r2SCAN+rVV10 predicts that a PtSSe (S-Pt-Se from the bottom) on PtS2 bilayer sliding from AbC AbC to AbC BcA stacking (stacking written from the bottom layer up, anion sites capitalized, lattice mismatch fully accommodated by strain) (remark: not checked against measurements) has a binding energy between the layers in AbC AbC stacking of 21.19 meV Å⁻², an E_b for sliding from AbC AbC stacking of 41.92 meV per unit cell, a sliding barrier per unit area out of AbC AbC stacking of 3.810 meV Å⁻², a sliding barrier out of AbC BcA stacking of 11.16 meV per unit cell and a peak shear stress τ_max, sliding from the AbC AbC stacking of 913 MPa.
r2SCAN+rVV10 gives a bilayer of PtSSe (S-Pt-Se from the bottom) on ZrS2 sliding from AbC AcB to AbC BaC stacking (sites lettered from the bottom, anions in capitals, strained to a common lattice) (remark: not checked against measurements) an interlayer binding energy per area in AbC AcB stacking of 18.05 meV Å⁻², an activation energy for interlayer sliding from AbC AcB stacking of 20.82 meV per unit cell, an area-normalised sliding barrier from the AbC AcB stacking of 1.815 meV Å⁻², an activation energy for interlayer sliding from AbC BaC stacking of 11.11 meV per unit cell and an ideal interlayer shear strength for sliding from AbC AcB stacking of 391 MPa.
rev-vdW-DF2 gives an AbA–CaC–BcB–AbA–BaB-stacked 5-layer WSe2 (stacking listed bottom to top, anions in uppercase) (remark: not checked against measurements; sensitive to the choice of valence shells) an interlayer binding energy per interface of 22.64 meV Å⁻².
r2SCAN+rVV10 gives an antiparallel bilayer of WGe2N4 sliding from AbBcBbA BaAcAaB to AbBcBbA CbBaBbC stacking (stacking listed bottom to top, anions in uppercase) (remark: not checked against measurements) an interlayer binding energy (in AbBcBbA BaAcAaB stacking) of 31.02 meV/Å², a sliding barrier (out of AbBcBbA BaAcAaB stacking) of 50.70 meV per unit cell, a sliding barrier per area (out of AbBcBbA BaAcAaB stacking) of 6.517 meV/Å², a sliding barrier (out of AbBcBbA CbBaBbC stacking) of 1.85 meV per unit cell and a peak interlayer shear stress (out of AbBcBbA BaAcAaB stacking) of 1345 MPa.